[HSE06] magnesium aluminum oxide (MgAl2O4) [I4_1/amd], Mn_Mg, substituted fraction x = 1/4: lattice parameter a = 5.734 Å, c = 8.110 Å, average nearest-neighbor distance at the 4-coordinate dopant site = 1.995 Å, volumetric strain based on volume per atom = 1.155 %
[r²SCAN] CsTcCl6 [R-3m]: lattice parameter a = 6.713 Å, c = 18.41 Å
[PBEsol] GeSeTe [I2_12_12_1]: lattice parameter a = 5.805 Å, b-axis lattice constant = 6.078 Å, c = 10.16 Å, mass density = 5.175 g/cm^3, ⟨dNN⟩ = 2.459 Å, average distance from Ge to its 4 nearest neighbors = 2.491 Å [expt.: GeSeTe (α): density = 5.6 g/cm³]
[r²SCAN] K5PdO2I [P4/mmm]: lattice parameter a = 5.301 Å, c = 9.236 Å